First-principles data

The reaction H* + H* → H2(g) (recombinative desorption) at an atom of a step's edge and a top atom bonded to it (C-H and Si-H) on 4H-SiC(0001) with bilayer steps and an adsorbed H layer (surface cell area 2.62 nm²) was studied in ωB97M-V//r2SCAN+rVV10 (remark: not checked against measurements), where its E_rxn to fully separated products equals 3.13 eV, its E_rxn, adsorbed final state, no desorption equals 2.97 eV and its energy required to desorb the gaseous product equals 0.16 eV.

P21/c Hf0.5Zr0.5O2 with 6.25% of the cations replaced by Ga, charge-balanced by O vacancies at 1.56% site concentration (fully relaxed, single Hf15Zr15Ga2O63 SQS) was studied in r2SCAN+rVV10, where its direction-averaged clamped-strain static permittivity equals 18.4, its lowest eigenvalue of the clamped static dielectric tensor equals 15.5, its middle principal static relative permittivity at fixed strain equals 19.2 and its highest principal component of the static clamped-strain permittivity equals 20.5.